* amorphous InGaZnO4 of low density (5.24 g/cm³), Zn atom (bonded to 4 O; 2.54 Å from the defect) at interstitial H (charge -1; as a hydroxyl; nearest metals Zn at 2.5 Å, In at 2.7 Å, Zn at 2.7 Å, Ga at 3.0 Å and Zn at 3.2 Å): r2SCAN (remark: such values missed their lab check; a learned potential made the glass; metals trap two of the electrons, and in HSE06 such forms are almost never as stable as charge +1; includes a lasting rearrangement of the glass) quadrupole coupling C_Q of ⁶⁷Zn -26.0 MHz, field-gradient asymmetry η 0.40
* amorphous ternary oxide containing indium and zinc in a mole ratio of 1 to 3, Zn atom (neighbours O at 1.82, 1.84 and 1.96 Å; nearest metal Zn at 2.68 Å; 2.73 Å from the defect) at an O vacancy (charge +2; the missing O was bonded to 1 In and 3 Zn; nearest metals In at 2.1 Å, Zn at 2.3 Å, Zn at 2.7 Å, Zn at 3.1 Å and Zn at 3.2 Å): LAK on r²SCAN geometries (remark: such values missed their lab check; a learned potential made the glass) quadrupole coupling C_Q of ⁶⁷Zn 56.8 MHz, field-gradient asymmetry η 0.57